Simulation summary

crystal	symmetry	theory	incompressibility [GPa]
CuNi2Ca2	Cmce	r2SCAN+rVV10	73
Mn2Fe5	P-1	r2SCAN	123
W5Ta11	Pm	r2SCAN	232
Rh5Sc2P2	P4/mmm	r2SCAN+rVV10	195
Au2TeS	Cm	r2SCAN	22
CoFeSm	Imma	r2SCAN	99
Ta2Sr2O7	C2/m	r2SCAN	89
InPdY	P-62m	r2SCAN	95
GaPdLi2	F-43m	r2SCAN	75
Cd2AsBr	I-42d	r2SCAN+rVV10	37
Th3PtTe2	C2/m	r2SCAN+rVV10	72
Mg2Si3O8	C2/m	r2SCAN+rVV10	198
1T-PtS2	-	r2SCAN+rVV10	50
Sc5GeTe4	I4/m	r2SCAN+rVV10	69
Zn2Y5Sb	I4/mcm	r2SCAN	61
Hf3Sb	I-4	r2SCAN	122